compound & space group & case & theory & (V − V$_{0}$)/V$_{0}$ [%] \\
\hline
tetragonal ordered Sn$_{0.2}$Si$_{0.8}$C & I$\bar{4}$m2 & at 5 GPa & GGA-PBEsol & -2.335 \\
rhombohedral ordered Hf$_{0.6}$Zr$_{0.4}$O$_{2}$ & R$\bar{3}$m & at 16 GPa & GGA-PBEsol & -5.245 \\
hexagonal dinickel silicide & - & at 15 GPa & GGA-PBEsol & -5.588 \\
Sr2CaTi3O9 & P4/mmm & at 6 GPa & GGA-PBEsol & -2.967 \\
In2SbAs & P-4m2 & at 6 GPa & GGA-PBE & -10.44 \\
rhombohedral CdMnO$_{2}$ & R$\bar{3}$m & at 5 GPa & GGA-PBE & -3.226 \\
InGaO3 & I4/mcm & at 5 GPa & GGA-PBEsol & -2.931 \\
hexagonal Sc$_{2}$AlP$_{3}$ & P$\bar{6}$m2 & at 5 GPa & GGA-PBEsol & -4.454 \\